First-principles data

Formula & Symmetry & Case & Theory & Result \\
\hline
ordered YAs0.8P0.2 & I4/m, tetragonal & - & DFT-r2SCAN & resistivity at 300 K (a) 38 μΩ cm; resistivity at 300 K (c) 38 μΩ cm \\
MnMo4Ta5 & P4/mmm, tetragonal & - & DFT-r2SCAN & electron phonon coupling lambda 0.22; three lowest branches share of lambda 14 %; superconducting temperature 0.00 K; superconducting temperature anisotropic 0.00 K; Sommerfeld coefficient with phonon enhancement 14 mJ/(K² mol of formula units); states of both spins at Fermi level 0.47 per eV per atom \\
olivine FePO4 & - & absolute temperature 300 K & r²SCAN+U & frequency below which heat is carried in 100 nm grains (50%) 91 cm-1; frequency below which heat is carried in 100 nm grains (90%) 212 cm-1 \\
paralaurionite (PbOHCl) & - & - & r²SCAN+rVV10 & rms displacement at 298 K (Pb, a) 0.148 Å; rms displacement at 298 K (Pb, b) 0.121 Å; rms displacement at 298 K (Pb, c) 0.124 Å; rms displacement at 298 K (O, a) 0.125 Å; rms displacement at 298 K (O, b) 0.125 Å; rms displacement at 298 K (O, c) 0.119 Å \\